Calculated properties

[ωB97M-V/SMD//B3LYP-D4 with no outer waters] aqueous [Fe(CH3S)(H2O)5]²⁺, octahedral, sextet, ligand bound by 1 thiol S; ligand, in any protonation state: methanethiolate (remark: a ligand is largely a radical, so the oxidation state is only formal): IAO partial charge of Fe = 1.61 e, intrinsic atomic orbital charge on the methanethiolate ligand = -0.14 e, IAO charge per coordinated H2O (avg.) = 0.11 e, q_IAO(most positive H) = 0.445 e, spin population ρs(Fe) = 4.03
[ωB97M-V/SMD//B3LYP-D4 with no outer waters] [Fe(SO3)(H2O)5]⁺(aq), octahedral, sextet, ligand bound by 1 O; ligand, in any protonation state: sulfite: IAO partial charge of Fe = 1.91 e, SO3 ligand group charge from intrinsic atomic orbital analysis = -1.35 e, IAO charge per coordinated H2O (avg.) = 0.09 e, q_IAO(most positive H) = 0.449 e, spin population ρs(Fe) = 4.32